Relaxed structures from a DFT study of TiF4 adsorbed on Al-terminated γ-TiAl(110) precovered with 8.8 H per nm²

They can include metastable forms and reference structures, such as a clean host or a free molecule. Learned potentials proposed many of the starting structures, and made any amorphous part.

A slab (Al48F4H12Ti37), relaxed in rev-vdW-DF2 with the first 48 atoms held:
101
Lattice="12.1905 0 0 -4.0635 11.2331 0 0 0 27.5" pbc="T T F"
Al 0 1.404 6
Al 4.064 1.404 6
Al 8.127 1.404 6
Al 0 4.212 6
Al 4.064 4.212 6
Al 8.127 4.212 6
Al 0 7.021 6
Al 4.064 7.021 6
Al 8.127 7.021 6
Al 0 9.829 6
Al 4.064 9.829 6
Al 8.127 9.829 6
Ti 2.032 0 7.404
Ti 6.095 0 7.404
Ti 10.159 0 7.404
Ti 2.032 2.808 7.404
Ti 6.095 2.808 7.404
Ti 10.159 2.808 7.404
Ti -2.032 5.617 7.404
Ti 2.032 5.617 7.404
Ti 6.095 5.617 7.404
Ti -2.032 8.425 7.404
Ti 2.032 8.425 7.404
Ti 6.095 8.425 7.404
Al 0 1.404 8.808
Al 4.064 1.404 8.808
Al 8.127 1.404 8.808
Al 0 4.212 8.808
Al 4.064 4.212 8.808
Al 8.127 4.212 8.808
Al 0 7.021 8.808
Al 4.064 7.021 8.808
Al 8.127 7.021 8.808
Al 0 9.829 8.808
Al 4.064 9.829 8.808
Al 8.127 9.829 8.808
Ti 2.032 0 10.212
Ti 6.095 0 10.212
Ti 10.159 0 10.212
Ti 2.032 2.808 10.212
Ti 6.095 2.808 10.212
Ti 10.159 2.808 10.212
Ti -2.032 5.617 10.212
Ti 2.032 5.617 10.212
Ti 6.095 5.617 10.212
Ti -2.032 8.425 10.212
Ti 2.032 8.425 10.212
Ti 6.095 8.425 10.212
Al 8.114 1.343 11.606
Al 0.007 1.405 11.573
Al 4.065 1.469 11.608
Al -0.035 4.222 11.608
Al 8.155 4.2 11.608
Al -0.041 7.015 11.604
Al 8.167 7.002 11.602
Al 8.156 9.829 11.576
Al -0.019 9.852 11.581
Al 4.071 4.247 11.659
Al 4.063 7.024 11.669
Al 4.051 9.792 11.661
Ti 2.067 0.081 13.005
Ti 10.142 2.697 12.976
Ti -2.028 8.497 12.989
Ti 6.22 11.136 13.045
Ti 6.226 2.815 13.106
Ti 1.936 2.889 13.092
Ti 6.246 5.62 13.11
Ti 1.888 5.659 13.101
Ti 1.808 8.427 13.143
Ti 6.304 8.384 13.127
Ti 1.886 11.227 13.08
Ti 10.146 5.587 13.157
Al 8.147 1.215 14.285
H 10.141 1.324 14.296
Al -0.021 1.38 14.279
H 1.906 1.437 14.333
Al 4.018 1.56 14.31
Al 4.062 4.297 14.297
Al 4.06 7.038 14.301
Al 4.06 9.74 14.293
H -2.027 9.905 14.293
H 5.913 1.405 14.368
H 6.496 4.214 14.427
H 1.634 4.269 14.416
H 1.581 7.019 14.449
H 6.536 6.994 14.447
H 6.403 9.802 14.393
H 1.692 9.862 14.401
Al 8.309 4.038 14.478
Al -0.182 4.095 14.456
Al -0.233 7.12 14.488
Al 8.348 7.096 14.486
Al -0.119 9.948 14.722
Al 8.228 9.892 14.697
Ti 10.152 5.55 15.885
F -0.581 4.232 16.26
F 8.716 4.205 16.271
F -0.604 6.879 16.279
F 8.707 6.862 16.282
H -0.217 9.935 16.32
H 8.348 9.904 16.296

A slab (Al48F4H12Ti37), relaxed in rev-vdW-DF2 with the first 48 atoms held:
101
Lattice="12.1905 0 0 -4.0635 11.2331 0 0 0 27.5" pbc="T T F"
Al 0 1.404 6
Al 4.064 1.404 6
Al 8.127 1.404 6
Al 0 4.212 6
Al 4.064 4.212 6
Al 8.127 4.212 6
Al 0 7.021 6
Al 4.064 7.021 6
Al 8.127 7.021 6
Al 0 9.829 6
Al 4.064 9.829 6
Al 8.127 9.829 6
Ti 2.032 0 7.404
Ti 6.095 0 7.404
Ti 10.159 0 7.404
Ti 2.032 2.808 7.404
Ti 6.095 2.808 7.404
Ti 10.159 2.808 7.404
Ti -2.032 5.617 7.404
Ti 2.032 5.617 7.404
Ti 6.095 5.617 7.404
Ti -2.032 8.425 7.404
Ti 2.032 8.425 7.404
Ti 6.095 8.425 7.404
Al 0 1.404 8.808
Al 4.064 1.404 8.808
Al 8.127 1.404 8.808
Al 0 4.212 8.808
Al 4.064 4.212 8.808
Al 8.127 4.212 8.808
Al 0 7.021 8.808
Al 4.064 7.021 8.808
Al 8.127 7.021 8.808
Al 0 9.829 8.808
Al 4.064 9.829 8.808
Al 8.127 9.829 8.808
Ti 2.032 0 10.212
Ti 6.095 0 10.212
Ti 10.159 0 10.212
Ti 2.032 2.808 10.212
Ti 6.095 2.808 10.212
Ti 10.159 2.808 10.212
Ti -2.032 5.617 10.212
Ti 2.032 5.617 10.212
Ti 6.095 5.617 10.212
Ti -2.032 8.425 10.212
Ti 2.032 8.425 10.212
Ti 6.095 8.425 10.212
Al 0.002 1.367 11.643
Al 4.086 1.393 11.603
Al 8.1 1.431 11.626
Al 0.016 4.153 11.629
Al 4.043 4.212 11.58
Al 8.134 4.244 11.626
Al 0.007 6.996 11.577
Al 4.047 7.025 11.568
Al 8.136 7.043 11.645
Al 0.033 9.833 11.605
Al 4.03 9.853 11.608
Al 8.129 9.828 11.663
Ti 6.013 2.905 13.009
Ti 2.028 5.538 13.024
Ti 5.978 5.665 13.025
Ti 2.024 8.369 12.974
Ti 10.008 0.013 13.113
Ti 2.132 2.738 13.095
Ti 10.14 2.79 13.118
Ti -1.915 5.59 13.064
Ti -1.893 8.422 13.106
Ti 5.969 8.463 13.096
Ti -1.883 11.198 13.102
Ti 6.103 0.035 13.163
Al 0.019 1.296 14.283
H 5.889 4.278 14.318
Al 8.095 4.347 14.273
Al 0.085 6.946 14.306
H 2.032 6.964 14.266
Al 3.983 6.998 14.292
Al 8.126 7.058 14.3
Al 8.132 9.814 14.297
H 2.371 1.359 14.43
H 9.778 1.408 14.439
H 2.097 4.17 14.366
H 10.44 4.198 14.375
H -1.795 6.983 14.364
H 5.881 7.03 14.35
H -1.613 9.821 14.426
H 5.677 9.854 14.423
Al 4.203 1.484 14.469
Al 7.952 1.602 14.474
Al 0.204 9.72 14.474
Al 3.863 9.741 14.472
Al 0.079 4.107 14.692
Al 4.042 4.266 14.681
Ti 6.099 0.047 15.874
F 4.607 1.302 16.268
F 7.539 1.375 16.267
H 0.13 4.185 16.293
H 4.04 4.277 16.285
F 0.623 9.901 16.263
F 3.484 9.948 16.268

A slab (Al48F4H12Ti37), relaxed in rev-vdW-DF2 with the first 48 atoms held:
101
Lattice="12.1905 0 0 -4.0635 11.2331 0 0 0 27.5" pbc="T T F"
Al 0 1.404 6
Al 4.064 1.404 6
Al 8.127 1.404 6
Al 0 4.212 6
Al 4.064 4.212 6
Al 8.127 4.212 6
Al 0 7.021 6
Al 4.064 7.021 6
Al 8.127 7.021 6
Al 0 9.829 6
Al 4.064 9.829 6
Al 8.127 9.829 6
Ti 2.032 0 7.404
Ti 6.095 0 7.404
Ti 10.159 0 7.404
Ti 2.032 2.808 7.404
Ti 6.095 2.808 7.404
Ti 10.159 2.808 7.404
Ti -2.032 5.617 7.404
Ti 2.032 5.617 7.404
Ti 6.095 5.617 7.404
Ti -2.032 8.425 7.404
Ti 2.032 8.425 7.404
Ti 6.095 8.425 7.404
Al 0 1.404 8.808
Al 4.064 1.404 8.808
Al 8.127 1.404 8.808
Al 0 4.212 8.808
Al 4.064 4.212 8.808
Al 8.127 4.212 8.808
Al 0 7.021 8.808
Al 4.064 7.021 8.808
Al 8.127 7.021 8.808
Al 0 9.829 8.808
Al 4.064 9.829 8.808
Al 8.127 9.829 8.808
Ti 2.032 0 10.212
Ti 6.095 0 10.212
Ti 10.159 0 10.212
Ti 2.032 2.808 10.212
Ti 6.095 2.808 10.212
Ti 10.159 2.808 10.212
Ti -2.032 5.617 10.212
Ti 2.032 5.617 10.212
Ti 6.095 5.617 10.212
Ti -2.032 8.425 10.212
Ti 2.032 8.425 10.212
Ti 6.095 8.425 10.212
Al 0.035 1.425 11.604
Al 4.028 1.409 11.607
Al 0.015 4.23 11.628
Al 4.059 4.221 11.617
Al 8.117 4.171 11.632
Al -0.018 7.028 11.604
Al 8.112 6.974 11.598
Al 4.099 7.05 11.598
Al -0.017 9.807 11.591
Al 8.125 9.822 11.574
Al 4.084 9.867 11.626
Al 8.127 1.406 11.656
Ti 2.071 5.705 12.978
Ti -2.16 8.356 13.037
Ti 6.193 8.425 13.049
Ti 2.064 8.477 13.015
Ti -2.04 11.171 12.993
Ti 5.977 0.015 13.091
Ti 10.297 0.038 13.094
Ti 5.947 2.788 13.111
Ti 10.291 2.809 13.101
Ti 6.101 5.591 13.107
Ti 10.1 5.577 13.101
Ti 2.044 2.865 13.196
Al 8.129 1.392 14.293
Al 8.116 4.089 14.302
H 2.07 4.342 14.297
H 6.281 7.023 14.348
Al -0.002 7.061 14.257
H 2.142 7.068 14.302
Al 4.09 7.12 14.295
Al -0.074 9.733 14.288
H -2.15 9.779 14.289
H 1.845 9.828 14.345
H 6.193 9.827 14.341
Al 8.148 9.793 14.32
Al 4.089 9.902 14.299
H 5.707 1.4 14.428
H 10.522 1.432 14.422
H 5.942 4.192 14.438
H 10.338 4.196 14.436
Al 0.037 4.354 14.448
H -2.239 6.986 14.365
Al 0.156 1.331 14.461
Al 3.892 1.295 14.472
Al 4.047 4.34 14.472
Al 8.118 6.955 14.737
Ti 2.032 2.798 15.876
F 3.499 4.148 16.225
F 0.58 4.16 16.209
F 0.568 1.504 16.268
F 3.481 1.485 16.275
H 8.098 7.002 16.341

A slab (Al48F4H12Ti37), relaxed in rev-vdW-DF2 with the first 48 atoms held:
101
Lattice="12.1905 0 0 -4.0635 11.2331 0 0 0 27.5" pbc="T T F"
Al 0 1.404 6
Al 4.064 1.404 6
Al 8.127 1.404 6
Al 0 4.212 6
Al 4.064 4.212 6
Al 8.127 4.212 6
Al 0 7.021 6
Al 4.064 7.021 6
Al 8.127 7.021 6
Al 0 9.829 6
Al 4.064 9.829 6
Al 8.127 9.829 6
Ti 2.032 0 7.404
Ti 6.095 0 7.404
Ti 10.159 0 7.404
Ti 2.032 2.808 7.404
Ti 6.095 2.808 7.404
Ti 10.159 2.808 7.404
Ti -2.032 5.617 7.404
Ti 2.032 5.617 7.404
Ti 6.095 5.617 7.404
Ti -2.032 8.425 7.404
Ti 2.032 8.425 7.404
Ti 6.095 8.425 7.404
Al 0 1.404 8.808
Al 4.064 1.404 8.808
Al 8.127 1.404 8.808
Al 0 4.212 8.808
Al 4.064 4.212 8.808
Al 8.127 4.212 8.808
Al 0 7.021 8.808
Al 4.064 7.021 8.808
Al 8.127 7.021 8.808
Al 0 9.829 8.808
Al 4.064 9.829 8.808
Al 8.127 9.829 8.808
Ti 2.032 0 10.212
Ti 6.095 0 10.212
Ti 10.159 0 10.212
Ti 2.032 2.808 10.212
Ti 6.095 2.808 10.212
Ti 10.159 2.808 10.212
Ti -2.032 5.617 10.212
Ti 2.032 5.617 10.212
Ti 6.095 5.617 10.212
Ti -2.032 8.425 10.212
Ti 2.032 8.425 10.212
Ti 6.095 8.425 10.212
Al -0.008 1.405 11.597
Al 4.059 1.393 11.603
Al 8.133 1.408 11.597
Al 0 4.217 11.598
Al 4.058 4.207 11.597
Al 8.124 4.214 11.599
Al 0 7.031 11.603
Al 4.069 7.018 11.597
Al 8.115 7.019 11.599
Al 0 9.829 11.615
Al 4.08 9.829 11.622
Al 8.105 9.828 11.622
Ti 6.105 2.805 13.038
Ti 10.182 2.817 13.033
Ti -2 5.625 13.047
Ti 2.049 5.615 13.043
Ti 6.1 5.611 13.03
Ti 1.986 0.003 13.055
Ti 6.168 0.001 13.062
Ti 10.169 0.003 13.124
Ti 2.054 2.802 13.05
Ti -2.074 8.419 13.052
Ti 2.105 8.425 13.06
Ti 6.1 8.428 13.143
Al -0.048 1.437 14.31
H 1.809 1.403 14.337
Al 4.022 1.375 14.314
H 5.89 1.406 14.322
Al 8.088 1.447 14.309
Al -0.046 4.223 14.326
H 1.801 4.213 14.315
Al 4.016 4.197 14.324
H 5.862 4.209 14.309
Al 8.081 4.216 14.315
H 9.941 4.215 14.307
H -2.254 7.022 14.336
H 1.834 7.019 14.322
Al 4.021 6.979 14.312
Al 8.077 6.984 14.306
Al -0.037 7.05 14.314
H -2.122 9.827 14.337
Al -0.029 9.829 14.293
H 9.962 1.436 14.352
H 5.889 6.984 14.356
H 1.932 9.829 14.355
H 5.703 9.838 14.381
Al 3.883 9.83 14.519
Al 8.201 9.826 14.455
Ti 6.159 9.782 16.249
F 4.102 9.806 16.306
F 8.198 9.805 16.281
F 10.223 0.156 17.049
F 6.163 8.198 17.089

A slab (Al48F4H12Ti37), relaxed in rev-vdW-DF2 with the first 48 atoms held:
101
Lattice="12.1905 0 0 -4.0635 11.2331 0 0 0 27.5" pbc="T T F"
Al 0 1.404 6
Al 4.064 1.404 6
Al 8.127 1.404 6
Al 0 4.212 6
Al 4.064 4.212 6
Al 8.127 4.212 6
Al 0 7.021 6
Al 4.064 7.021 6
Al 8.127 7.021 6
Al 0 9.829 6
Al 4.064 9.829 6
Al 8.127 9.829 6
Ti 2.032 0 7.404
Ti 6.095 0 7.404
Ti 10.159 0 7.404
Ti 2.032 2.808 7.404
Ti 6.095 2.808 7.404
Ti 10.159 2.808 7.404
Ti -2.032 5.617 7.404
Ti 2.032 5.617 7.404
Ti 6.095 5.617 7.404
Ti -2.032 8.425 7.404
Ti 2.032 8.425 7.404
Ti 6.095 8.425 7.404
Al 0 1.404 8.808
Al 4.064 1.404 8.808
Al 8.127 1.404 8.808
Al 0 4.212 8.808
Al 4.064 4.212 8.808
Al 8.127 4.212 8.808
Al 0 7.021 8.808
Al 4.064 7.021 8.808
Al 8.127 7.021 8.808
Al 0 9.829 8.808
Al 4.064 9.829 8.808
Al 8.127 9.829 8.808
Ti 2.032 0 10.212
Ti 6.095 0 10.212
Ti 10.159 0 10.212
Ti 2.032 2.808 10.212
Ti 6.095 2.808 10.212
Ti 10.159 2.808 10.212
Ti -2.032 5.617 10.212
Ti 2.032 5.617 10.212
Ti 6.095 5.617 10.212
Ti -2.032 8.425 10.212
Ti 2.032 8.425 10.212
Ti 6.095 8.425 10.212
Al -0.002 1.404 11.607
Al 4.061 1.404 11.607
Al 8.125 1.404 11.607
Al -0.002 4.213 11.608
Al 4.062 4.212 11.608
Al 8.125 4.211 11.608
Al -0.003 7.02 11.609
Al 4.062 7.02 11.608
Al 8.125 7.02 11.609
Al -0.002 9.828 11.611
Al 4.061 9.828 11.607
Al 8.125 9.829 11.608
Ti 10.181 -0.001 13.055
Ti 2.054 2.807 13.058
Ti 6.117 2.806 13.057
Ti 10.182 2.807 13.057
Ti -2.011 5.615 13.06
Ti 2.053 5.615 13.058
Ti 6.122 5.615 13.061
Ti -2.011 8.422 13.06
Ti 2.054 8.423 13.057
Ti 6.121 8.422 13.059
Ti -2.008 11.232 13.056
Ti 2.054 11.231 13.056
Al -0.05 1.403 14.332
H 1.794 1.402 14.335
Al 4.012 1.401 14.332
H 5.857 1.402 14.334
Al 8.077 1.403 14.331
H 9.922 1.403 14.334
Al -0.051 4.214 14.337
H 1.794 4.211 14.335
Al 4.014 4.212 14.331
H 5.859 4.21 14.337
Al 8.076 4.212 14.331
H 9.918 4.211 14.337
H -2.272 7.019 14.344
Al -0.052 7.021 14.334
H 1.791 7.019 14.336
Al 4.014 7.02 14.331
H 5.86 7.02 14.341
Al 8.077 7.02 14.337
H -2.273 9.829 14.336
Al -0.052 9.824 14.338
H 1.791 9.827 14.335
Al 4.013 9.828 14.33
H 5.855 9.83 14.332
Al 8.076 9.829 14.33
F 8.675 6.95 17.628
F -0.956 7.241 18.9
Ti -2.686 7.571 19.076
F -2.95 9.317 19.179
F 8.868 6.782 20.524

A slab (Al48H12Ti36), relaxed in rev-vdW-DF2 with the first 48 atoms held:
96
Lattice="12.1905 0 0 -4.0635 11.2331 0 0 0 27.5" pbc="T T F"
Al 0 1.404 6
Al 4.064 1.404 6
Al 8.127 1.404 6
Al 0 4.212 6
Al 4.064 4.212 6
Al 8.127 4.212 6
Al 0 7.021 6
Al 4.064 7.021 6
Al 8.127 7.021 6
Al 0 9.829 6
Al 4.064 9.829 6
Al 8.127 9.829 6
Ti 2.032 0 7.404
Ti 6.095 0 7.404
Ti 10.159 0 7.404
Ti 2.032 2.808 7.404
Ti 6.095 2.808 7.404
Ti 10.159 2.808 7.404
Ti -2.032 5.617 7.404
Ti 2.032 5.617 7.404
Ti 6.095 5.617 7.404
Ti -2.032 8.425 7.404
Ti 2.032 8.425 7.404
Ti 6.095 8.425 7.404
Al 0 1.404 8.808
Al 4.064 1.404 8.808
Al 8.127 1.404 8.808
Al 0 4.212 8.808
Al 4.064 4.212 8.808
Al 8.127 4.212 8.808
Al 0 7.021 8.808
Al 4.064 7.021 8.808
Al 8.127 7.021 8.808
Al 0 9.829 8.808
Al 4.064 9.829 8.808
Al 8.127 9.829 8.808
Ti 2.032 0 10.212
Ti 6.095 0 10.212
Ti 10.159 0 10.212
Ti 2.032 2.808 10.212
Ti 6.095 2.808 10.212
Ti 10.159 2.808 10.212
Ti -2.032 5.617 10.212
Ti 2.032 5.617 10.212
Ti 6.095 5.617 10.212
Ti -2.032 8.425 10.212
Ti 2.032 8.425 10.212
Ti 6.095 8.425 10.212
Al 8.117 1.348 11.622
Al 0.009 1.407 11.593
Al 4.059 1.45 11.612
Al -0.028 4.204 11.6
Al 4.072 4.247 11.648
Al 8.147 4.184 11.599
Al -0.037 7.025 11.594
Al 8.162 7.015 11.592
Al -0.024 9.85 11.594
Al 8.159 9.832 11.587
Al 4.065 7.03 11.662
Al 4.057 9.804 11.666
Ti 10.143 2.695 13.023
Ti 10.145 5.582 12.985
Ti -2.031 8.499 13.03
Ti 2.048 0.061 13.056
Ti 6.177 2.801 13.074
Ti 1.987 2.872 13.058
Ti 6.229 5.625 13.092
Ti 1.907 5.656 13.08
Ti 1.833 8.439 13.119
Ti 6.284 8.406 13.109
Ti 1.883 11.218 13.106
Ti 6.245 11.153 13.079
Al 8.14 1.252 14.31
H 10.148 1.323 14.342
Al -0.01 1.425 14.332
H 1.904 1.453 14.346
Al 4.016 1.537 14.329
H 1.629 4.246 14.344
Al 4.063 4.301 14.293
Al 4.061 7.045 14.295
Al 4.061 9.758 14.296
H 5.906 1.413 14.374
Al 8.329 4.147 14.376
Al -0.206 4.187 14.36
H 6.498 4.198 14.356
Al -0.262 7.013 14.377
H 1.563 7.031 14.387
H 6.559 7.013 14.394
Al 8.383 6.999 14.378
H 1.689 9.839 14.413
H 6.415 9.796 14.407
H -2.034 9.89 14.352
Al 8.226 9.846 14.753
Al -0.115 9.88 14.761
H -0.178 9.888 16.362
H 8.294 9.852 16.355
